Calculated properties

crystal; system; functional; remark; result
amorphous gallium-zinc oxide (1:2 Ga:Zn); "Zn atom (bonded to 4 O; 3.77 Å from the defect) at an O vacancy with one H 2.8 Å away (charge -1; as H on metal; the missing O was bonded to 3 Ga; the metals nearest to the vacant site are Ga at 1.5 Å, Ga at 1.6 Å, Ga at 2.5 Å, Zn at 3.3 Å and Zn at 3.7 Å)"; LAK on r2SCAN geometries; "such values missed their lab check; a learned potential made the glass; metals trap two of the electrons, and in HSE06 such forms are almost never as stable as charge +1"; ⁶⁷Zn quadrupole coupling constant (C_Q) -14.2 MHz
amorphous gallium-zinc oxide (1:5 Ga:Zn); Zn atom (bonded to 4 O at 1.93 to 2.00 Å), pristine, quenched model 4; r2SCAN with semicore states; "such values missed their lab check; a learned potential made the glass"; ⁶⁷Zn quadrupole coupling constant (C_Q) -17.5 MHz
amorphous In-Zn oxide (In:Zn = 2:1); "Zn atom (bonded to 4 O; 2.68 Å from the defect) at an O vacancy (charge 0; the missing O was bonded to 3 In and 1 Zn; nearest metals In at 1.6 Å, In at 2.1 Å, In at 2.4 Å, Zn at 2.7 Å and In at 3.7 Å)"; HSE06 on r2SCAN geometries; "such values missed their lab check; a learned potential made the glass; it may ionize in a larger cell"; ⁶⁷Zn quadrupole coupling constant (C_Q) 35.5 MHz
amorphous In-Zn oxide (In:Zn = 1:5); "Zn atom (bonded to 4 O; 2.81 Å from the defect) at interstitial H (charge +1; as a hydroxyl; nearest metals Zn at 2.4 Å, Zn at 2.6 Å, Zn at 2.6 Å, Zn at 2.8 Å and Zn at 2.9 Å)"; HSE06 on r2SCAN geometries; "such values missed their lab check; a learned potential made the glass; includes a lasting rearrangement of the glass"; ⁶⁷Zn quadrupole coupling constant (C_Q) 21.5 MHz
amorphous indium-zinc oxide (1:2 In:Zn); "Zn atom (bonded to 4 O; 2.87 Å from the defect) at interstitial H (charge +1; as a hydroxyl; nearest metals Zn at 2.5 Å, Zn at 2.6 Å, Zn at 2.6 Å, Zn at 2.7 Å and Zn at 2.9 Å)"; LAK on r2SCAN geometries; "such values missed their lab check; a learned potential made the glass"; ⁶⁷Zn quadrupole coupling constant (C_Q) -20.5 MHz
melt-quenched amorphous InGaZnO4 (quench rate 270 K/ps); "Zn atom (with a share of the trapped electrons; neighbours O at 2.01, 2.02 and 2.26 Å; nearest metal Zn at 2.84 Å; 1.58 Å from the defect) at an O vacancy with one H 2.3 Å away (charge -1; as H on metal; the missing O was bonded to 2 In and 2 Zn; the metals nearest to the vacant site are Zn at 1.6 Å, In at 1.8 Å, Zn at 1.9 Å, In at 2.3 Å and Ga at 3.4 Å)"; HSE06 on r2SCAN geometries; "such values missed their lab check; a learned potential made the glass; it may ionize in a larger cell; metals trap two of the electrons, and in HSE06 such forms are almost never as stable as charge +1; the sign means little, as η is near 1"; "⁶⁷Zn quadrupole coupling constant (C_Q) -19.9 MHz; asymmetry parameter of the nuclear quadrupole interaction 0.89"